Calculated properties

amorphous InGaZnO₄, O atom (bonded to 1 In, 1 Ga and 2 Zn; 2.70 Å from the defect) at an O vacancy (charge +2; the missing O was bonded to 2 In, 1 Ga and 1 Zn; nearest metals Ga at 2.2 Å, Zn at 2.4 Å, In at 2.4 Å, In at 3.0 Å and Zn at 3.4 Å); r²SCAN (remark: not checked against measurements; a learned potential made the glass; without the cell's charged background, about 0.2 eV higher per unit of positive charge; with the core hole its sign may differ); initial-state ΔBE(O 1s) vs. the O mean in the defect-free film: 0.20 eV; initial-state ΔBE(O 1s) vs. the same atom without the defect: 0.48 eV